Crystal; Symmetry; Method; Formation energy [eV/atom]; lab value
Cu2GaCrO4; P-3m1; r2SCAN+U; -1.7; -
Pb₂Te₃; C2/c, no. 15; r2SCAN+rVV10; -0.3; -
W3Te4Se2; P3m1; r2SCAN+rVV10; -0.2; -
Bi₂Ca₃O₇; Cmc2₁, no. 36; r2SCAN meta-GGA; -2.2; -
K4B2O5; C2/c; r2SCAN meta-GGA; -2.2; -
NaO₈S₂V; C2/m, no. 12; r2SCAN+U; -1.9; -
AlB₂LaO₆; R3̄, no. 148; r2SCAN meta-GGA; -3.1; -
CrO₃Tm; Pnma, no. 62; r2SCAN+U; -3.3; -
NdO₄Sb; P2₁/c, no. 14; r2SCAN meta-GGA; -2.6; -
Ca₂O₁₂Si₄Zr; P2₁/m, no. 11; r2SCAN meta-GGA; -3.3; -
As₄BeSn₂Zn; I4̄2m, no. 121; r2SCAN meta-GGA; -0.3; -
Mo₂NdO₈Tl; P4/nnc, no. 126; r2SCAN meta-GGA; -2.4; -
AlGa₂O₆V; C2/c, no. 15; r2SCAN+U; -2.6; -
ordered Ga₀.₅Al₀.₅PO₄; C2, no. 5; r2SCAN meta-GGA; -2.6; -
F₆SiV; R3̄, no. 148; r2SCAN+U; -3.3; -
FeO₆V₂; C2/c, no. 15; r2SCAN+U; -2.2; FeO6V2 (phase not stated): formation enthalpy = -1899 kJ/mol, or -2.187 eV/atom (298 K)
ordered SrSe₀.₂₅S₀.₇₅; C2/m, no. 12; r2SCAN+rVV10; -2.5; -
ordered Hg₀.₅Cd₀.₅Te; I4̄2d, no. 122; r2SCAN+rVV10; -0.3; -
Ca3UO6; R-3; r2SCAN meta-GGA; -3.4; Ca3UO6 (phase not stated): formation enthalpy = -3305.4 kJ/mol (298.15 K, solution calorimetry)
Br₂HLa; P6₃/mmc, no. 194; r2SCAN+rVV10; -1.8; -
Ca2CuF8; C2/m; r2SCAN meta-GGA; -2.9; -
La2AgP2O; C2/m; r2SCAN meta-GGA; -1.9; -
O₅Ta₂; Pmmn, no. 59; r2SCAN meta-GGA; -3.1; O5Ta2 (phase not stated): formation enthalpy = -2048 kJ/mol (298 K)
huntite-type Al₃B₄GdO₁₂; -; r2SCAN meta-GGA; -3.1; -